compound & symmetry & theory & calculated band-gap energy [eV] \\
\hline
Hg3VO2F6 & R-3m & r2SCAN+rVV10 & 0.48 \\
rhombohedral ordered Cs$_{0.5}$K$_{0.5}$ClO$_{4}$ & R$\bar{3}$m & r²SCAN & 6.64 \\
Na2ZrSe3 & C2/m & HSE & 2.08 \\
orthorhombic Co4 Gd3 Ge4 & Immm & r²SCAN & 0.00 \\